Calculated properties

We ran strained cells' levels (r2SCAN, without spin-orbit coupling) on beta-silver gallium oxide and found that its valence-band deformation potential is 3.1 eV.

We ran strained cells' levels (r2SCAN, without spin-orbit coupling) on lead metagermanate (PbGeO3) (R-3, rhombohedral) and found that its valence-band deformation potential is 1.0 eV.

We ran strained cells' levels (r2SCAN, without spin-orbit coupling) on MgCd3Se4 (P-43m, cubic) (temperature: 600, bands: hse06, carriers: holes, doping: 19) and found that its valence-band deformation potential is 1.1 eV.

We ran strained cells' levels (r2SCAN, without spin-orbit coupling) on CuZn2GaTe4 (I-42m, tetragonal) and found that its valence-band deformation potential is 2.0 eV.

When Bi2Te2S (R-3m, rhombohedral) is calculated with strained cells' levels (r2SCAN, without spin-orbit coupling), the valence-band deformation potential is 5.9 eV.

When Zn2OSe (I-42d, tetragonal) is calculated with strained cells' levels (r2SCAN, without spin-orbit coupling), the valence-band deformation potential is 1.4 eV.

When sulvanite-type copper tantalum sulfide is calculated with strained cells' levels (r2SCAN, without spin-orbit coupling), the valence-band deformation potential is 0.5 eV.

We ran strained cells' levels (r2SCAN, without spin-orbit coupling) on Ba9Nb2O(CN2)N8 (P-1, triclinic) and found that its valence-band deformation potential is 1.8 eV.

We ran strained cells' levels (r2SCAN, without spin-orbit coupling) on AlSe (P63/mmc) (temperature: 600, bands: hse06, carriers: holes, doping: 19) and found that its valence-band deformation potential is 3.9 eV.

When AgGaTeS (Cc, monoclinic) is calculated with strained cells' levels (r2SCAN, without spin-orbit coupling), the valence-band deformation potential is 2.5 eV.

We ran strained cells' levels (r2SCAN, without spin-orbit coupling) on BaAu2P4 (Fddd) and found that its valence-band deformation potential is 1.3 eV.

We ran strained cells' levels (r2SCAN, without spin-orbit coupling) on Li2SrSiTe4 (I-42m) and found that its valence-band deformation potential is 0.7 eV.

When chalcopyrite copper aluminum ditelluride is calculated with strained cells' levels (r2SCAN, without spin-orbit coupling), the valence-band deformation potential is 1.2 eV.

When Sr3GaN3 (P63/m, hexagonal) (temperature: 900, bands: hse06, carriers: holes, doping: 19) is calculated with strained cells' levels (r2SCAN, without spin-orbit coupling), the valence-band deformation potential is 1.7 eV.

We ran strained cells' levels (r2SCAN, without spin-orbit coupling) on Na2ZnPtO4 (P2/m) and found that its valence-band deformation potential is 1.5 eV.

We ran strained cells' levels (r2SCAN, without spin-orbit coupling) on Ba3ZnO4 (R-3c, rhombohedral) (temperature: 900, bands: hse06, carriers: holes, doping: 19) and found that its valence-band deformation potential is 1.1 eV.

We ran strained cells' levels (r2SCAN, without spin-orbit coupling) on Cd3Te2Se (Cc, monoclinic) (temperature: 600, bands: hse06, carriers: holes, doping: 19) and found that its valence-band deformation potential is 1.9 eV.

We ran strained cells' levels (r2SCAN, without spin-orbit coupling) on Zn3TeSe2 (Cc) (temperature: 900, bands: hse06, carriers: holes, doping: 19) and found that its valence-band deformation potential is 2.0 eV.

When Cu2Al2TeSe3 (C2) is calculated with strained cells' levels (r2SCAN, without spin-orbit coupling), the valence-band deformation potential is 0.9 eV.

We ran strained cells' levels (r2SCAN, without spin-orbit coupling) on Zn4TeS3 (Pmn21, orthorhombic) (temperature: 600, bands: hse06, carriers: holes, doping: 19) and found that its valence-band deformation potential is 2.2 eV.

We ran strained cells' levels (r2SCAN, without spin-orbit coupling) on bismuth disulfide (BiS2) (C2/m, monoclinic) and found that its valence-band deformation potential is 1.7 eV.

When BaCu2O2 (I41/amd, tetragonal) is calculated with strained cells' levels (r2SCAN, without spin-orbit coupling), the valence-band deformation potential is 1.4 eV.

We ran strained cells' levels (r2SCAN, without spin-orbit coupling) on Bi2OSe2 (P4/nmm) (temperature: 900, bands: hse06, carriers: holes, doping: 19) and found that its valence-band deformation potential is 2.9 eV.

When macedonite (lead titanate) is calculated with strained cells' levels (r2SCAN, without spin-orbit coupling), the valence-band deformation potential is 2.4 eV.